First-principles data

crystal & symmetry & case & theory & result \\
\hline
Si2CGe & R3m & substitutional Sb on the Si site (3-fold site), 12.5% Sb substitution & PBEsol & unit cell dimension a 3.578 angstrom; cell parameter along the c axis 17.51 angstrom; mean dopant-site bond length (CN = 3) 2.384 angstrom; relative change in mean atomic volume 10.38 % \\
BSb & F-43m & substitutional Si on the B site, site fraction 1/16 & r2SCAN & unit cell dimension a 5.304 angstrom; mean dopant-site bond length (CN = 4) 2.527 angstrom; relative change in mean atomic volume 2.741 % \\
4H-SiC & P63mc & substitutional P on the Si site (site 2 of 2), site fraction 1/16 & PBE & unit cell dimension a 3.093 angstrom; cell parameter along the c axis 10.08 angstrom; mean dopant-site bond length (CN = 4) 1.844 angstrom; relative change in mean atomic volume -0.517 % \\
WMoSe2Te2 & P3m1 & - & PBE+D3(BJ) & unit cell dimension a 3.382 angstrom; cell parameter along the c axis 13.18 angstrom \\